SG4 gives tetragonal Nb2VRh (P4/mmm, #123) an atomic volume of 15.4 Å^3/atom.
DFT-HSE06 predicts that monoclinic ordered In1.5Ga0.5NAs (Cm, #8) has an atomic volume of 19.8 Å^3/atom.
GW (G₀W₀@r2SCAN) gives rhombohedral BeHg2ZnTe4 (R3m, #160) (+2.4% (10-10) biaxial strain) a theoretical E_gap of 0.49 eV.
SevenNet-0 (machine-learned potential) predicts that tetragonal ordered Y2Mg0.5Zn0.5 (P4/mmm, #123) has a bulk modulus K of 49 GPa.
DFT-r2SCAN predicts that rhombohedral Ba3Sc4O9 (R-3, #148) (+3% (11-20) biaxial strain) has a lattice parameter a of 5.897 Å, a lattice parameter c of 24.53 Å, a D_calc of 5.081 g/cc, a mean distance to the closest neighbouring atom of 2.215 Å, a shortest Sc nearest-neighbour distance of 2.076 Å and a longest Sc bond length in the first coordination shell of 2.308 Å.
HSE06+D3 predicts that LuSbI6 (C2) has a theoretical E_gap of 3.18 eV.
PBEsol+U predicts that cubic Ba2LaFeO6 (Fm-3m, #225) (remark: not the ground state) has a total magnetic moment per atom of 0.30 μ_B/atom.
DFT-HSE06 gives Na2CoSnO4 (P2/m) a lattice parameter a of 5.441 Å, a b-axis length of 3.123 Å, a lattice parameter c of 5.686 Å, a D_calc of 5.223 g/cc, a mean distance to the closest neighbouring atom of 2.151 Å and a cell angle beta (conventional cell) of 108.8 °.